First-principles data

HgMgO$_{4}$Pt [Imma, orthorhombic]; hybrid DFT (HSE06); calculated band gap 2.5 eV
AuPdPtSn [I$\bar{4}$m2, tetragonal]; DFT (r2SCAN); calculated band gap 0.0 eV
AlCrF$_{6}$Na [Imma, orthorhombic]; hybrid DFT (HSE06); calculated band gap 3.9 eV
MgIrGa [I4mm]; DFT (r2SCAN); calculated band gap 0.0 eV
strontium holmium molybdenum oxide Sr2HoMoO6 [P21/c, no. 14]; hybrid DFT (HSE06) (remark: 4f levels left out); calculated band gap 1.4 eV
O$_{3}$PtSe [C2/m, monoclinic]; hybrid DFT (HSE06); calculated band gap 2.1 eV
Pt2CuAu [C2/m]; hybrid DFT (HSE06); calculated band gap 0.0 eV
ordered AgGa$_{0.25}$Al$_{0.75}$ [C2/m, monoclinic]; DFT (r2SCAN); calculated band gap 0.0 eV
Au$_{2}$SnSr [Pnma, orthorhombic]; hybrid DFT (HSE06); calculated band gap 0.0 eV
CmMnPO [P4/nmm]; hybrid DFT (HSE06); calculated band gap 1.5 eV
AuInPd$_{4}$ [C2/m, monoclinic]; hybrid DFT (HSE06); calculated band gap 0.0 eV
K4BiNp3O12 [C2/m]; hybrid DFT (HSE06); calculated band gap 2.8 eV
IrLa$_{3}$Se$_{2}$ [Fddd, orthorhombic]; hybrid DFT (HSE06); calculated band gap 0.0 eV
Al$_{2}$B$_{3}$HO$_{8}$ [Pnma, orthorhombic]; hybrid DFT (HSE06); calculated band gap 7.3 eV
lithium thioantimonite (Li$_{3}$SbS$_{3}$) [Pna2$_{1}$, orthorhombic]; hybrid DFT (HSE06); calculated band gap 3.1 eV
BHf$_{2}$Ni$_{2}$Rh$_{4}$ [I4/mmm, tetragonal]; DFT (r2SCAN); calculated band gap 0.0 eV
CdF$_{2}$·2H$_{2}$O [C2/m, monoclinic]; r²SCAN+rVV10; calculated band gap 4.5 eV
Ca$_{2}$ClH$_{3}$ [P$\bar{3}$m1, trigonal]; hybrid DFT (HSE06); calculated band gap 2.6 eV
Rb$_{2}$Te$_{3}$U [C2/m, monoclinic]; hybrid DFT (HSE06); calculated band gap 2.0 eV
F$_{6}$Fr$_{3}$La [C2/m, monoclinic]; hybrid DFT (HSE06); calculated band gap 7.1 eV
CuGe$_{2}$LaRh [I$\bar{4}$m2, tetragonal]; DFT (r2SCAN); calculated band gap 0.0 eV
CaCl$_{9}$Cs$_{3}$Sr$_{2}$ [P$\bar{3}$m1, trigonal]; hybrid DFT (HSE06); calculated band gap 6.5 eV
Sn$_{4}$Sr$_{5}$ [C2/m, monoclinic]; hybrid DFT (HSE06); calculated band gap 0.0 eV
K3LaNd2Te6 [C2/m]; hybrid DFT (HSE06) (remark: 4f levels left out); calculated band gap 2.0 eV
CuF$_{9}$K$_{3}$Ni$_{2}$ [C2/m, monoclinic]; hybrid DFT (HSE06); calculated band gap 4.3 eV
BaGaO$_{7}$ScZn$_{3}$ [P6$_{3}$mc, hexagonal]; GW (G0W0@r²SCAN); calculated band gap 4.7 eV
Br$_{6}$SbY [C2, monoclinic]; hybrid DFT (HSE06); calculated band gap 3.8 eV
O$_{6}$Rb$_{2}$Sr$_{2}$U [C2/m, monoclinic]; hybrid DFT (HSE06); calculated band gap 4.2 eV
Na5ICl4 [I4/m]; hybrid DFT (HSE06); calculated band gap 5.7 eV
AsFeNTh [P4/nmm, tetragonal]; hybrid DFT (HSE06); calculated band gap 1.0 eV
potassium chromium(III) sulfate (KCr(SO$_{4}$)$_{2}$) [P$\bar{3}$, trigonal]; hybrid DFT (HSE06); calculated band gap 5.0 eV
Ca$_{2}$LaRuSr [P4/mmm, tetragonal]; DFT (r2SCAN); calculated band gap 0.0 eV